Computed values

Formula  Symmetry  Case  Theory  Remark  Result
β-Si3N4  P63/m  Tc on Si's site, net spin 0 μB at charge -3 and 1 μB at charge -4, in a metastable form at charge -4  DD-r²SCAN  one charge is never the lowest (negative U); an unsure charge correction; such values missed their lab check  vertical photoionization energy (electron release from charge -4) 1.95 eV; vertical emission energy if radiative (hole capture at charge -4) 5.00 eV
monoclinic HfO2  P21/c  La on Hf's site next to interstitial Cu, net spin 1 μB at charge -1 and 0 μB at charge -2  HISS  one charge is never the lowest (negative U); such values missed their lab check  vertical photoionization energy (electron release from charge -2) 2.08 eV
magnesium oxide  Fm-3m  Ge<sub>Mg</sub> center, total magnetic moment 0 μB for q = +2 and 1 μB for q = +1  HISS  one charge is never the lowest (negative U); such values missed their lab check  vertical photoionization energy (electron release from charge +1) 4.78 eV; vertical emission energy if radiative (hole capture at charge +1) 3.03 eV
β-gallium oxide  C2/m  Mo<sub>Ga</sub> center, Ga site surrounded by 6 O atoms averaging 2.00 Å away, m<sub>tot</sub>(q = +3) = 0 μB, m<sub>tot</sub>(q = +2) = 1 μB, q = +3 not in its ground-state configuration  r2SCAN meta-GGA  the host also self-traps holes; such energies were too low in their lab check  vertical photoionization energy (hole release from charge +3) 1.50 eV
diamond (carbon)  -  Be<sub>C</sub>–V<sub>C</sub> pair, total magnetic moment 2 μB for q = -2 and 1 μB for q = -3  r2SCAN meta-GGA  an unsure charge correction; such energies were too low in their lab check  vertical photoionization energy (electron release from charge -3) 0.13 eV; vertical emission energy if radiative (hole capture at charge -3) 4.23 eV
HZO  Pc  V<sub>O</sub>–V<sub>O</sub> pair, two O sites: 2 Hf + 1 Zr at d̄ = 2.11 Å, and 2 Hf + 2 Zr at d̄ = 2.19 Å, M = 0 μB (q = -2), 1 μB (q = -3)  r2SCAN meta-GGA  one charge is never the lowest (negative U); one charge would lose its carrier to a band; such energies were too low in their lab check  vertical photoionization energy (electron release from charge -3) 0.76 eV
m-zirconia  -  La<sub>Zr</sub> center, total magnetic moment 2 μB for q = +1 and 1 μB for q = 0  HSE06 hybrid DFT  the same atoms are lower as another defect; the host also self-traps holes; such energies were too low in their lab check  vertical photoionization energy (hole release from charge +1) 1.89 eV
alpha-Al2O3  R-3c  interstitial Ta, net spin 1 μB at charge 0 and 2 μB at charge -1, in a metastable form at charge 0  DD-r²SCAN  one charge is never the lowest (negative U); the spin is unsure; such values missed their lab check  vertical photoionization energy (electron release from charge -1) 4.06 eV; vertical emission energy if radiative (hole capture at charge -1) 6.09 eV
diamond cubic silicon  -  Se<sub>Si</sub>–Cl<sub>i</sub> pair, total magnetic moment 0 μB for q = +1 and 1 μB for q = 0  r2SCAN meta-GGA  it has rearranged away from the named sites; depends on the cell's size; such energies were too low in their lab check  vertical photoionization energy (electron release from charge 0) 0.06 eV; vertical emission energy if radiative (hole capture at charge 0) 0.71 eV; vertical photoionization energy (hole release from charge +1) 0.74 eV
bixbyite In2O3  Ia-3  Ga on In's site next to a vacancy of In, on the In site with 6 O neighbours at a mean 2.19 Å and the In site with 6 O neighbours at a mean 2.19 Å, net spin 1 μB at charge -2 and 0 μB at charge -3, in a metastable form at charge -3  HSE06 hybrid DFT  one charge is never the lowest (negative U); such energies were too low in their lab check  vertical photoionization energy (electron release from charge -3) 1.56 eV
InGaZnO4  P2/m  N on O's site next to Sn on In's site, with its cations ordered, on the In site with 6 O neighbours at a mean 2.19 Å and the O site with 1 Ga + 3 In neighbours at a mean 2.15 Å, net spin 1 μB at charge +3 and 2 μB at charge +2, in a metastable form at charge +2  HISS  it has rearranged away from the named sites; one charge is never the lowest (negative U); the pair isn't bound at some charges; such values missed their lab check  vertical photoionization energy (electron release from charge +2) 2.17 eV; vertical emission energy if radiative (hole capture at charge +2) 1.87 eV
cubic yttrium oxide  Ia-3  Fe<sub>Y</sub> center, Y site surrounded by 6 O atoms averaging 2.28 Å away, m<sub>tot</sub>(q = -1) = 4 μB, m<sub>tot</sub>(q = -2) = 3 μB, q = -1 not in its ground-state configuration  r2SCAN meta-GGA  such energies were too low in their lab check  vertical photoionization energy (electron release from charge -2) 1.64 eV